Relaxed structures from a DFT study of the reaction AlCl3(g) + NH2* → NH(AlCl2)* + HCl(g) (exchange with a surface group; the two bonds swap partners) at a surface Al atom on otherwise H-covered AlN(0001)

They can include metastable forms and reference structures, such as a clean host or a free molecule. Learned potentials proposed many of the starting structures, and made any amorphous part.

A slab (Al49B3Cl2F9H18N49), relaxed in r2SCAN+rVV10 with the first 45 atoms held:
130
Lattice="10.7519 0 0 -5.3759 9.3114 0 0 0 27.5" pbc="T T F"
F 3.006 1.156 6
F 8.248 2.026 6
F -0.502 3.026 6
F -2.37 4.259 6
F 2.872 5.129 6
F 4.874 6.13 6
F 3.006 7.363 6
F -2.504 8.233 6
F -0.502 9.234 6
B 3.584 0 6.457
B -1.792 3.104 6.457
B 3.584 6.208 6.457
H 8.96 0 6.987
H 0.896 1.552 6.987
H 6.272 1.552 6.987
H 3.584 3.104 6.987
H 0.896 4.656 6.987
H 6.272 4.656 6.987
H -1.792 6.208 6.987
H -4.48 7.76 6.987
H 0.896 7.76 6.987
N 3.584 0 7.997
N 8.96 0 7.997
N 0.896 1.552 7.997
N 6.272 1.552 7.997
N -1.792 3.104 7.997
N 3.584 3.104 7.997
N 0.896 4.656 7.997
N 6.272 4.656 7.997
N -1.792 6.208 7.997
N 3.584 6.208 7.997
N -4.48 7.76 7.997
N 0.896 7.76 7.997
Al 1.792 0 8.585
Al 7.168 0 8.585
Al -0.896 1.552 8.585
Al 4.48 1.552 8.585
Al 1.792 3.104 8.585
Al 7.168 3.104 8.585
Al -0.896 4.656 8.585
Al 4.48 4.656 8.585
Al -3.584 6.208 8.585
Al 1.792 6.208 8.585
Al -0.896 7.76 8.585
Al 4.48 7.76 8.585
N 1.788 -0.001 10.474
N 9.857 1.548 10.473
N 4.482 1.557 10.475
N 1.793 3.106 10.46
N 7.162 3.105 10.476
N -0.892 4.659 10.475
N 4.483 4.651 10.47
N 1.786 6.208 10.467
N 7.166 6.207 10.461
N -0.892 7.755 10.474
N 4.482 7.765 10.467
N 1.792 9.31 10.461
Al 6.274 1.549 11.087
Al 0.897 1.555 11.084
Al -1.792 3.103 11.086
Al 3.585 3.107 11.092
Al 0.901 4.66 11.093
Al 6.267 4.657 11.094
Al -1.793 6.208 11.085
Al 3.582 6.21 11.082
Al 0.9 7.755 11.095
Al 6.266 7.759 11.09
Al -1.791 9.31 11.085
Al 3.585 9.307 11.093
N 6.278 1.548 12.961
N 0.898 1.558 12.954
N 3.583 3.108 12.968
N 8.958 3.103 12.998
N 0.905 4.66 12.967
N 6.264 4.66 12.974
N -1.798 6.207 12.958
N 3.581 6.212 12.97
N 0.902 7.755 12.97
N 6.267 7.755 12.963
N -1.789 9.308 12.994
N 3.583 9.306 12.965
Al 1.764 0.001 13.56
Al -0.881 1.524 13.569
Al 4.497 1.573 13.569
Al 1.792 3.106 13.61
Al 7.141 3.102 13.565
Al -0.877 4.681 13.567
Al 4.466 4.662 13.59
Al -3.585 6.214 13.599
Al 1.794 6.208 13.616
Al -0.879 7.731 13.573
Al 4.479 7.761 13.605
Al 1.795 9.306 13.613
N 1.784 0.007 15.444
N 7.169 0 15.466
N -0.884 1.55 15.46
N 4.496 1.548 15.459
N 1.796 3.101 15.466
N 7.157 3.113 15.478
N -0.89 4.667 15.45
N 4.471 4.662 15.475
N 1.796 6.208 15.498
N 7.16 6.203 15.467
N -0.902 7.737 15.468
N 4.487 7.768 15.479
Al -1.78 3.108 15.736
Al -1.793 9.305 15.727
Al 6.258 4.673 16.032
Al 3.583 6.227 16.038
Al 3.568 3.094 16.143
Al 8.948 0.004 16.164
Al 6.285 1.524 16.183
Al 0.911 1.568 16.159
Al 0.908 4.642 16.176
Al -1.81 6.194 16.167
Al -4.472 7.765 16.157
Al 0.902 7.771 16.17
H 8.975 0.077 17.74
H 0.956 1.531 17.74
H 6.162 4.661 17.713
H -1.854 6.109 17.746
H -4.338 7.79 17.731
H 0.827 7.818 17.748
H 6.392 1.588 17.759
H 0.785 4.615 17.75
N 3.763 3.159 17.918
Cl 3.742 6.349 18.29
H 3.259 2.514 18.515
Al 4.776 4.359 18.718
Cl 5.502 4.386 20.662

A slab (Al49B3Cl3F9H19N49), relaxed in r2SCAN+rVV10 with the first 45 atoms held:
132
Lattice="10.7519 0 0 -5.3759 9.3114 0 0 0 27.5" pbc="T T F"
F 3.006 1.156 6
F 8.248 2.026 6
F -0.502 3.026 6
F -2.37 4.259 6
F 2.872 5.129 6
F 4.874 6.13 6
F 3.006 7.363 6
F -2.504 8.233 6
F -0.502 9.234 6
B 3.584 0 6.457
B -1.792 3.104 6.457
B 3.584 6.208 6.457
H 8.96 0 6.987
H 0.896 1.552 6.987
H 6.272 1.552 6.987
H 3.584 3.104 6.987
H 0.896 4.656 6.987
H 6.272 4.656 6.987
H -1.792 6.208 6.987
H -4.48 7.76 6.987
H 0.896 7.76 6.987
N 3.584 0 7.997
N 8.96 0 7.997
N 0.896 1.552 7.997
N 6.272 1.552 7.997
N -1.792 3.104 7.997
N 3.584 3.104 7.997
N 0.896 4.656 7.997
N 6.272 4.656 7.997
N -1.792 6.208 7.997
N 3.584 6.208 7.997
N -4.48 7.76 7.997
N 0.896 7.76 7.997
Al 1.792 0 8.585
Al 7.168 0 8.585
Al -0.896 1.552 8.585
Al 4.48 1.552 8.585
Al 1.792 3.104 8.585
Al 7.168 3.104 8.585
Al -0.896 4.656 8.585
Al 4.48 4.656 8.585
Al -3.584 6.208 8.585
Al 1.792 6.208 8.585
Al -0.896 7.76 8.585
Al 4.48 7.76 8.585
N 1.785 0.001 10.476
N -0.893 1.547 10.467
N 4.483 1.556 10.479
N 1.79 3.106 10.462
N 7.161 3.106 10.474
N -0.89 4.662 10.47
N 4.483 4.651 10.471
N -3.584 6.206 10.461
N 1.785 6.205 10.466
N -0.893 7.752 10.476
N 4.483 7.766 10.466
N 1.794 9.31 10.463
Al 8.967 0 11.094
Al 0.891 1.556 11.091
Al 6.278 1.551 11.087
Al -1.787 3.105 11.077
Al 3.58 3.108 11.087
Al 0.896 4.661 11.102
Al 6.269 4.658 11.094
Al -1.793 6.201 11.093
Al 3.581 6.212 11.079
Al 0.901 7.752 11.09
Al 6.267 7.757 11.091
Al -1.794 9.306 11.081
N 8.967 0.001 12.966
N 0.888 1.562 12.964
N 6.282 1.55 12.971
N -1.788 3.107 12.967
N 3.576 3.106 12.966
N 0.898 4.659 12.981
N 6.268 4.663 12.976
N -1.798 6.197 12.969
N 3.581 6.213 12.963
N 0.906 7.753 12.962
N 6.27 7.753 12.962
N -1.793 9.305 12.993
Al 4.488 1.568 13.53
Al 1.752 0.002 13.56
Al 9.854 1.551 13.601
Al 1.781 3.107 13.607
Al 7.176 3.115 13.557
Al -0.89 4.657 13.609
Al 4.465 4.667 13.574
Al -3.584 6.218 13.608
Al 1.8 6.207 13.626
Al -0.875 7.723 13.562
Al 4.481 7.759 13.61
Al 1.809 9.293 13.583
N 1.781 0.01 15.443
N -0.893 7.742 15.448
N 4.491 1.544 15.452
N -0.898 1.568 15.479
N 1.805 3.102 15.481
N 7.159 3.113 15.455
N 4.462 4.636 15.453
N -0.899 4.655 15.488
N 1.799 6.22 15.498
N 7.157 6.203 15.489
N 4.496 7.773 15.469
N 1.801 9.309 15.452
Al -1.805 9.286 15.718
Al 6.299 1.529 15.955
Al -1.785 3.11 16.032
Al 3.575 3.103 16.035
Al 6.238 4.679 15.999
Al 3.597 9.305 16.148
Al 0.893 1.561 16.162
Al 0.907 4.668 16.168
Al -1.798 6.205 16.171
Al 3.602 6.234 16.151
Al 0.906 7.764 16.169
Al 6.265 7.765 16.181
H 8.911 0.023 17.73
H 0.934 1.544 17.742
H 6.311 1.641 17.657
H 6.238 4.465 17.694
H -4.316 7.888 17.747
H 0.771 7.951 17.739
H 0.915 4.617 17.752
H -1.805 6.261 17.75
N 3.955 6.228 17.906
Cl 3.868 2.912 18.236
Cl 8.705 3.111 18.272
H 4.112 7.103 18.389
Al 6.373 3.055 18.55
H 3.569 5.57 18.567
Cl 6.254 3.02 20.618

A slab (Al49B3Cl3F9H19N49), relaxed in r2SCAN+rVV10 with the first 45 atoms held:
132
Lattice="10.7519 0 0 -5.3759 9.3114 0 0 0 27.5" pbc="T T F"
F 3.006 1.156 6
F 8.248 2.026 6
F -0.502 3.026 6
F -2.37 4.259 6
F 2.872 5.129 6
F 4.874 6.13 6
F 3.006 7.363 6
F -2.504 8.233 6
F -0.502 9.234 6
B 3.584 0 6.457
B -1.792 3.104 6.457
B 3.584 6.208 6.457
H 8.96 0 6.987
H 0.896 1.552 6.987
H 6.272 1.552 6.987
H 3.584 3.104 6.987
H 0.896 4.656 6.987
H 6.272 4.656 6.987
H -1.792 6.208 6.987
H -4.48 7.76 6.987
H 0.896 7.76 6.987
N 3.584 0 7.997
N 8.96 0 7.997
N 0.896 1.552 7.997
N 6.272 1.552 7.997
N -1.792 3.104 7.997
N 3.584 3.104 7.997
N 0.896 4.656 7.997
N 6.272 4.656 7.997
N -1.792 6.208 7.997
N 3.584 6.208 7.997
N -4.48 7.76 7.997
N 0.896 7.76 7.997
Al 1.792 0 8.585
Al 7.168 0 8.585
Al -0.896 1.552 8.585
Al 4.48 1.552 8.585
Al 1.792 3.104 8.585
Al 7.168 3.104 8.585
Al -0.896 4.656 8.585
Al 4.48 4.656 8.585
Al -3.584 6.208 8.585
Al 1.792 6.208 8.585
Al -0.896 7.76 8.585
Al 4.48 7.76 8.585
N 1.785 0.001 10.475
N -0.893 1.547 10.467
N 4.483 1.556 10.479
N 1.79 3.107 10.462
N 7.161 3.106 10.474
N -0.89 4.662 10.47
N 4.483 4.65 10.471
N -3.584 6.206 10.461
N 1.785 6.205 10.467
N -0.893 7.752 10.476
N 4.483 7.766 10.466
N 1.794 9.31 10.463
Al 8.967 0 11.094
Al 0.891 1.556 11.09
Al 6.278 1.552 11.087
Al -1.787 3.105 11.078
Al 3.58 3.108 11.087
Al 0.896 4.661 11.103
Al 6.269 4.658 11.094
Al -1.793 6.201 11.093
Al 3.581 6.212 11.079
Al 0.901 7.752 11.091
Al 6.267 7.757 11.09
Al -1.794 9.306 11.081
N 8.967 0.001 12.966
N 0.888 1.562 12.964
N 6.282 1.551 12.971
N -1.788 3.107 12.967
N 3.575 3.105 12.965
N 0.898 4.66 12.982
N 6.268 4.663 12.976
N -1.798 6.197 12.97
N 3.581 6.213 12.963
N 0.906 7.752 12.963
N 6.27 7.753 12.962
N -1.793 9.305 12.993
Al 4.488 1.568 13.53
Al 1.752 0.002 13.561
Al 9.854 1.551 13.601
Al 1.78 3.107 13.608
Al 7.176 3.115 13.558
Al -0.89 4.658 13.61
Al 4.465 4.666 13.574
Al -3.584 6.218 13.609
Al 1.8 6.207 13.628
Al -0.875 7.723 13.563
Al 4.481 7.76 13.609
Al 1.808 9.293 13.583
N 1.781 0.01 15.442
N 4.491 1.543 15.452
N -0.899 1.568 15.479
N 1.804 3.102 15.481
N 7.159 3.114 15.457
N 4.461 4.634 15.451
N -0.899 4.656 15.488
N 1.801 6.22 15.5
N 7.156 6.203 15.491
N -0.893 7.742 15.45
N 4.496 7.774 15.467
N 1.8 9.309 15.452
Al -1.806 9.285 15.719
Al 6.298 1.529 15.954
Al -1.785 3.111 16.031
Al 3.574 3.102 16.036
Al 6.236 4.68 16.004
Al 3.606 6.233 16.148
Al 3.597 9.306 16.146
Al 0.893 1.56 16.162
Al 0.907 4.668 16.17
Al -1.8 6.204 16.173
Al 0.907 7.765 16.169
Al 6.263 7.764 16.185
H 8.909 0.017 17.729
H 0.932 1.545 17.742
H 6.313 1.636 17.657
H 6.242 4.458 17.697
H -4.308 7.897 17.748
H 0.776 7.95 17.74
H 0.912 4.617 17.753
H -1.809 6.258 17.752
N 3.99 6.223 17.896
Cl 3.868 2.909 18.235
Cl 8.712 3.108 18.273
H 4.13 7.096 18.389
Al 6.388 3.047 18.549
H 3.648 5.54 18.557
Cl 6.258 3.009 20.617

A slab (Al49B3Cl3F9H19N49), relaxed in r2SCAN+rVV10 with the first 45 atoms held:
132
Lattice="10.7519 0 0 -5.3759 9.3114 0 0 0 27.5" pbc="T T F"
F 3.006 1.156 6
F 8.248 2.026 6
F -0.502 3.026 6
F -2.37 4.259 6
F 2.872 5.129 6
F 4.874 6.13 6
F 3.006 7.363 6
F -2.504 8.233 6
F -0.502 9.234 6
B 3.584 0 6.457
B -1.792 3.104 6.457
B 3.584 6.208 6.457
H 8.96 0 6.987
H 0.896 1.552 6.987
H 6.272 1.552 6.987
H 3.584 3.104 6.987
H 0.896 4.656 6.987
H 6.272 4.656 6.987
H -1.792 6.208 6.987
H -4.48 7.76 6.987
H 0.896 7.76 6.987
N 3.584 0 7.997
N 8.96 0 7.997
N 0.896 1.552 7.997
N 6.272 1.552 7.997
N -1.792 3.104 7.997
N 3.584 3.104 7.997
N 0.896 4.656 7.997
N 6.272 4.656 7.997
N -1.792 6.208 7.997
N 3.584 6.208 7.997
N -4.48 7.76 7.997
N 0.896 7.76 7.997
Al 1.792 0 8.585
Al 7.168 0 8.585
Al -0.896 1.552 8.585
Al 4.48 1.552 8.585
Al 1.792 3.104 8.585
Al 7.168 3.104 8.585
Al -0.896 4.656 8.585
Al 4.48 4.656 8.585
Al -3.584 6.208 8.585
Al 1.792 6.208 8.585
Al -0.896 7.76 8.585
Al 4.48 7.76 8.585
N 1.785 0.001 10.475
N -0.893 1.547 10.467
N 4.483 1.556 10.479
N 1.79 3.107 10.462
N 7.161 3.106 10.474
N -0.89 4.662 10.47
N 4.483 4.651 10.471
N -3.584 6.206 10.461
N 1.785 6.205 10.466
N -0.893 7.752 10.476
N 4.483 7.766 10.466
N 1.794 9.31 10.463
Al 8.967 0 11.094
Al 0.891 1.556 11.091
Al 6.278 1.551 11.087
Al -1.786 3.105 11.077
Al 3.58 3.109 11.087
Al 0.896 4.661 11.103
Al 6.269 4.658 11.094
Al -1.793 6.201 11.093
Al 3.581 6.212 11.079
Al 0.901 7.752 11.09
Al 6.267 7.757 11.091
Al -1.794 9.306 11.081
N 8.967 0.001 12.966
N 0.888 1.562 12.964
N 6.282 1.55 12.971
N -1.788 3.107 12.967
N 3.576 3.106 12.966
N 0.898 4.659 12.981
N 6.268 4.663 12.976
N -1.797 6.197 12.969
N 3.581 6.213 12.963
N 0.906 7.753 12.963
N 6.27 7.753 12.962
N -1.793 9.306 12.993
Al 4.488 1.569 13.531
Al 1.752 0.002 13.561
Al 9.854 1.551 13.602
Al 1.78 3.107 13.608
Al 7.177 3.115 13.558
Al -0.89 4.657 13.609
Al 4.465 4.667 13.576
Al -3.584 6.218 13.608
Al 1.8 6.207 13.626
Al -0.875 7.723 13.562
Al 4.481 7.759 13.61
Al 1.808 9.293 13.584
N 1.781 0.01 15.443
N -0.893 7.742 15.448
N 4.491 1.544 15.452
N -0.898 1.568 15.48
N 1.805 3.102 15.481
N 7.159 3.113 15.455
N 4.461 4.636 15.453
N -0.899 4.655 15.488
N 1.798 6.22 15.497
N 7.157 6.203 15.489
N 4.496 7.773 15.469
N 1.801 9.309 15.453
Al -1.805 9.286 15.719
Al 6.299 1.529 15.956
Al -1.785 3.11 16.032
Al 3.575 3.103 16.036
Al 6.238 4.679 15.999
Al 3.597 9.305 16.149
Al 0.893 1.561 16.162
Al 0.907 4.668 16.168
Al -1.799 6.205 16.171
Al 3.601 6.235 16.152
Al 0.906 7.765 16.17
Al 6.265 7.764 16.182
H 8.911 0.023 17.73
H 0.933 1.545 17.742
H 6.31 1.641 17.657
H 6.239 4.465 17.694
H -4.316 7.886 17.747
H 0.768 7.954 17.739
H 0.915 4.617 17.752
H -1.805 6.261 17.75
N 3.947 6.232 17.908
Cl 3.867 2.915 18.237
Cl 8.704 3.112 18.272
H 4.106 7.107 18.39
Al 6.372 3.055 18.55
H 3.56 5.574 18.569
Cl 6.253 3.02 20.619

A slab (Al49B3Cl2F9H18N49), relaxed in r2SCAN+rVV10 with the first 45 atoms held:
130
Lattice="10.7519 0 0 -5.3759 9.3114 0 0 0 27.5" pbc="T T F"
F 3.006 1.156 6
F 8.248 2.026 6
F -0.502 3.026 6
F -2.37 4.259 6
F 2.872 5.129 6
F 4.874 6.13 6
F 3.006 7.363 6
F -2.504 8.233 6
F -0.502 9.234 6
B 3.584 0 6.457
B -1.792 3.104 6.457
B 3.584 6.208 6.457
H 8.96 0 6.987
H 0.896 1.552 6.987
H 6.272 1.552 6.987
H 3.584 3.104 6.987
H 0.896 4.656 6.987
H 6.272 4.656 6.987
H -1.792 6.208 6.987
H -4.48 7.76 6.987
H 0.896 7.76 6.987
N 3.584 0 7.997
N 8.96 0 7.997
N 0.896 1.552 7.997
N 6.272 1.552 7.997
N -1.792 3.104 7.997
N 3.584 3.104 7.997
N 0.896 4.656 7.997
N 6.272 4.656 7.997
N -1.792 6.208 7.997
N 3.584 6.208 7.997
N -4.48 7.76 7.997
N 0.896 7.76 7.997
Al 1.792 0 8.585
Al 7.168 0 8.585
Al -0.896 1.552 8.585
Al 4.48 1.552 8.585
Al 1.792 3.104 8.585
Al 7.168 3.104 8.585
Al -0.896 4.656 8.585
Al 4.48 4.656 8.585
Al -3.584 6.208 8.585
Al 1.792 6.208 8.585
Al -0.896 7.76 8.585
Al 4.48 7.76 8.585
N 9.857 1.547 10.473
N 4.482 1.556 10.474
N 1.793 3.106 10.459
N 7.163 3.105 10.475
N -0.892 4.66 10.475
N 4.482 4.651 10.47
N 1.786 6.208 10.467
N 7.166 6.207 10.461
N -0.892 7.755 10.474
N 4.482 7.765 10.467
N -3.588 9.31 10.474
N 1.792 9.309 10.461
Al 6.273 1.549 11.088
Al 0.897 1.554 11.084
Al -1.792 3.103 11.086
Al 3.585 3.107 11.093
Al 0.901 4.66 11.094
Al 6.267 4.657 11.094
Al -1.793 6.208 11.086
Al 3.582 6.21 11.082
Al 0.9 7.755 11.097
Al 6.266 7.759 11.091
Al -1.791 9.31 11.086
Al 3.585 9.307 11.093
N 6.278 1.548 12.961
N 0.898 1.557 12.954
N 3.583 3.108 12.967
N 8.959 3.103 12.997
N 0.905 4.66 12.967
N 6.264 4.66 12.973
N -1.799 6.208 12.959
N 3.581 6.212 12.97
N 0.902 7.755 12.972
N 6.267 7.755 12.964
N -1.789 9.309 12.995
N 3.583 9.305 12.966
Al 1.764 0.001 13.562
Al 9.871 1.524 13.569
Al 4.497 1.574 13.571
Al 1.79 3.106 13.61
Al 7.142 3.103 13.565
Al -0.877 4.681 13.567
Al 4.466 4.662 13.59
Al -3.586 6.214 13.601
Al 1.795 6.208 13.618
Al -0.879 7.731 13.575
Al 4.479 7.761 13.607
Al 1.795 9.306 13.615
N 1.785 0.007 15.446
N 7.168 0 15.468
N -0.885 1.55 15.46
N 4.496 1.55 15.46
N 1.793 3.101 15.464
N 7.158 3.113 15.476
N -0.89 4.668 15.45
N 4.471 4.662 15.473
N 1.796 6.207 15.501
N 7.16 6.203 15.469
N -0.903 7.738 15.469
N 4.487 7.768 15.481
Al -1.78 3.108 15.736
Al -1.793 9.307 15.732
Al 6.258 4.671 16.031
Al 3.584 6.226 16.043
Al 3.563 3.096 16.142
Al 8.948 0.005 16.165
Al 6.285 1.525 16.181
Al 0.91 1.568 16.158
Al 0.908 4.641 16.177
Al -1.809 6.194 16.17
Al -4.472 7.765 16.159
Al 0.902 7.771 16.172
H 8.974 0.084 17.741
H 0.951 1.531 17.739
H 6.151 4.635 17.714
H -1.853 6.107 17.748
H -4.333 7.793 17.732
H 6.384 1.601 17.757
H 0.781 4.612 17.751
H 0.825 7.819 17.75
N 3.731 3.167 17.919
Cl 3.749 6.355 18.293
H 3.136 2.597 18.508
Al 4.763 4.349 18.722
Cl 5.488 4.378 20.667
